Calculated properties

r²SCAN+rVV10 run on monoclinic Cd30S11Se21Sn (Cm) finished: ΔEf = -0.71 eV atom⁻¹
r²SCAN+rVV10 run on orthorhombic Ga2InOs (Pmn21) finished: ΔEf = -0.19 eV atom⁻¹
r2SCAN run on TiV5W3Ag (Cmme) finished: ΔEf = -0.01 eV atom⁻¹
HSE06+D3 run on rhombohedral Al2Mg3N2O3 (R3m) finished: ΔEf = -2.35 eV atom⁻¹
r2SCAN run on triclinic Gd15O24Pb (P-1) finished: ΔEf = -3.55 eV atom⁻¹
r²SCAN+U run on monoclinic Ag12Mo4O17 (P2/m) finished: ΔEf = -1.04 eV atom⁻¹
r²SCAN+rVV10 run on rhombohedral AsCaLaTe (R3m) finished: ΔEf = -1.83 eV atom⁻¹
r2SCAN run on orthorhombic Ag2O7Si3 (Cmc21) finished: ΔEf = -2.27 eV atom⁻¹
r2SCAN run on chalcopyrite BeGeN2 finished: ΔEf = -0.76 eV atom⁻¹
r2SCAN run on Mn2Fe21B6 (Fm-3m) finished: ΔEf = -0.11 eV atom⁻¹
r²SCAN+rVV10 run on tetragonal Ag2BeSe4Si (I-4) finished: ΔEf = -0.47 eV atom⁻¹
r2SCAN run on monoclinic As3NaO12Th2 (Cc) finished: ΔEf = -2.42 eV atom⁻¹
r2SCAN run on trigonal Th5Y (P-3m1) finished: ΔEf = 0.01 eV atom⁻¹
r2SCAN run on tetragonal Nb2O6Ta (P-421m) finished: ΔEf = -2.83 eV atom⁻¹
r2SCAN run on hexagonal Al9BaIr2 (P6/mmm), treated as non-magnetic finished: ΔEf = -0.62 eV atom⁻¹
r²SCAN+rVV10 run on tetragonal Cl7CsMg2Rb2 (I4/mmm) finished: ΔEf = -2.32 eV atom⁻¹
r2SCAN run on orthorhombic Fe6MnSi (Cmmm) finished: ΔEf = -0.05 eV atom⁻¹
r2SCAN run on trigonal BeNi3Pt8 (P-3m1) finished: ΔEf = -0.20 eV atom⁻¹
r2SCAN run on Ti5Si3N (P63/mcm) finished: ΔEf = -1.10 eV atom⁻¹
r2SCAN run on orthorhombic Cu3Hg2Pt4 (Cmmm) finished: ΔEf = -0.08 eV atom⁻¹
r2SCAN run on monoclinic C9Ga2Mg4Mo6Ta6 (C2/m) finished: ΔEf = -0.38 eV atom⁻¹
r²SCAN+U+rVV10 run on triclinic Mo2NiO7 (P-1) finished: ΔEf = -1.76 eV atom⁻¹
r²SCAN+rVV10 run on hexagonal Ac3AgSe7Si (P63) finished: ΔEf = -1.72 eV atom⁻¹
LDA run on tetragonal Nb5Sn4 (I4/m) finished: ΔEf = -0.04 eV atom⁻¹
r2SCAN run on low clinoenstatite magnesium metasilicate finished: ΔEf = -3.07 eV atom⁻¹ [measured: formation enthalpy = -3083.2 kJ/mol for Mg2Si2O6 (clinoenstatite, 298 K)]
HSE06 run on GaCr2RhO6 (Pna21) finished: ΔEf = -1.85 eV atom⁻¹
r2SCAN run on orthorhombic Mo2Ni3Pd3W (Pmmn) finished: ΔEf = 0.02 eV atom⁻¹
HSEsol run on triclinic Ca6Ga18InLa5O6S36 (P1) finished: ΔEf = -1.55 eV atom⁻¹
r²SCAN+rVV10 run on rhombohedral Er2SrTe4 (R-3m) finished: ΔEf = -1.69 eV atom⁻¹
r²SCANh run on orthorhombic BaHf2Pb2S7 (Cmc21) finished: ΔEf = -1.56 eV atom⁻¹
HSE06 run on Cd(ClO4)2 (Pa-3) finished: ΔEf = -0.12 eV atom⁻¹
r²SCAN+rVV10 run on Au2InBi2 (P63/mmc) finished: ΔEf = -0.02 eV atom⁻¹